## CaClI₃Rb₂ in Immm
DFT-LDA results
energy of formation: -2.14 eV/atom

## Mg3HgSe2Te2 in R3m
DFT-LDA results
volume: 29.7 Å³/atom

## CuGaMgY in F-43m
GGA-PBEsol results
remark: without LO-TO splitting
top optical phonon: 231 cm-1

## CdI₄Nb in C2/m
vdW-DF2 results
density of states within about 0.2 eV of the Fermi level: 0.841 states/eV per atom

## La6BiO12 in R-3
GGA-PBEsol results
lowest optical phonon at the zone centre (negative if imaginary): 91.85 cm⁻¹

## ordered ZnSe₀.₂₅Te₀.₇₅ in Pmm2
r²SCAN results
lattice constant a: 4.251 Å
lattice constant b: 8.505 Å
lattice constant c: 5.983 Å
density: 5.553 g/cm³
mean distance to the nearest neighbour: 2.556 Å

## AlMoSi in Fdd2
r²SCAN results
calculated band gap: 0.00 eV

## As₃Ga₄InP₂ in R3m, +2.4% isotropic strain within the (0001) plane
MACE-MPA-0 (machine-learned potential) results
energy relative to the unstrained cell: 11.47 meV/atom
mean in-plane stress, positive in tension: 3.094 GPa

## Br₂Cl₄Rb₂Sn in I4/mmm
r²SCAN results
static permittivity: 7.2

## AgBr₄CoCu in I-4, -1.5% axial strain in the [110] direction
r²SCAN results
remark: without LO-TO splitting
top optical phonon: 233 cm-1

## SnP3 in Pmm2, on the lattice of SnAs3
PBEsol+D3(BJ) results
density of states within about 0.2 eV of the Fermi level: 0.375 states/eV per atom

## Ir₃Zn in Cmmm
PET-MAD-S 1.6 (machine-learned potential) results
volume: 14.1 Å³/atom